Calculated properties

According to r2SCAN+SOC, the (110) facet of tetragonal La2AuGe (P4/mmm, No. 123) (film 10.3 angstroms in thickness) has a vacuum work function of 3.36 eV.

According to HSE06, the (110) facet of cubic MgScRhPt (F-43m, No. 216) (film 8.9 angstroms in thickness) has a vacuum work function of 4.15 eV.

According to r2SCAN, the (11-20) surface of Ni2CuAl4 (R3m) (4.1 Å film) has a vacuum work function of 4.36 eV.

At the PBEsol level, the (11-20) surface of SrLaPd2As2 (P-3m1) (6.5 Å film) shows a vacuum work function of 3.88 eV.

According to r2SCAN, the (11-20) surface of Ti4InC2P (P-6m2) (4.7 Å film) has a vacuum work function of 3.96 eV.

At the r2SCAN level, the (100) facet of tetragonal HfAuN (I4/mmm, No. 139) (film 7.7 angstroms in thickness) shows a vacuum work function of 3.78 eV.

At the HSEsol level, the (100) facet of monoclinic Zr3Ta2C5 (C2/m, No. 12) (film 4.7 angstroms in thickness) shows a vacuum work function of 4.85 eV.

At the PBEsol level, the (100) facet of orthorhombic BaZn2Al5 (Immm, No. 71) (film 10.6 angstroms in thickness) shows a vacuum work function of 3.71 eV.

At the rVV10 level, a 2D slab of monoclinic MnCo2Se6 (C2/m, No. 12) (1-layer slab) shows a vacuum work function of 5.47 eV.

According to r2SCAN+rVV10, the (101) facet of tetragonal Ti2Cr (I4/mmm, No. 139) (film 5.8 angstroms in thickness) has a vacuum work function of 3.44 eV.

According to BEEF-vdW, the (001) surface of MgAu6Zn5 (Immm) (13.1 Å film) has a vacuum work function of 4.94 eV.

At the PBEsol level, a (10-10) thin film of Ti2Rh3Cu (~7 Å thick ({211} of the parent cubic lattice), outermost Cu replaced by Mn) shows a vacuum work function of 4.05 eV.

At the PBEsol level, the (110) facet of CsCl-type neptunium monotelluride (film 7.8 angstroms in thickness) shows a vacuum work function of 3.24 eV.

According to r2SCAN+rVV10, O_N in a sheet of zirconium chloronitride (site fraction 1/8) (remark: doubtful) has a vacuum work function of 4.02 eV.

At the HSE06 level, the (001) surface of Ca6Pt5Au (Immm) (7.3 Å film) (remark: doubtful) shows a vacuum work function of 3.08 eV.

According to PBEsol, a (11-20) thin film of iridium monoboride (about 14 Å thick, with ruthenium in place of the outermost iridium) has a vacuum work function of 4.95 eV.

At the optPBE-vdW level, the (11-20) facet of hexagonal Hf4SnC2Se (P-6m2, No. 187) (film 5.0 angstroms in thickness) shows a vacuum work function of 3.83 eV.

At the HSE06 level, the (11-20) facet of rhombohedral LaPdAuAg (R3m, No. 160) (film 9.2 angstroms in thickness) shows a vacuum work function of 3.75 eV.

According to r2SCAN+rVV10, the (11-20) facet of dhcp iron(I) hydride (film 6.5 angstroms in thickness) has a vacuum work function of 3.88 eV.

According to r2SCAN, the (010) facet of monoclinic SnBiSe3 (P2_1/m, No. 11) (film 6.0 angstroms in thickness) has a vacuum work function of 5.03 eV.

At the r2SCAN level, the (001) facet of orthorhombic NbRuP (Pnma, No. 62) (film 10.7 angstroms in thickness) shows a vacuum work function of 3.95 eV.

According to r2SCAN, the (001) surface of Ni8ZnSi2 (Immm) (5.3 Å film) has a vacuum work function of 4.86 eV.

According to rev-vdW-DF2, the (001) facet of orthorhombic BaPtAl2 (Cmcm, No. 63) (film 11.0 angstroms in thickness) has a vacuum work function of 3.50 eV.

At the r2SCAN level, the (110) facet of tetragonal Mg3Sc4Ru (P4/mmm, No. 123) (film 9.1 angstroms in thickness) shows a vacuum work function of 3.54 eV.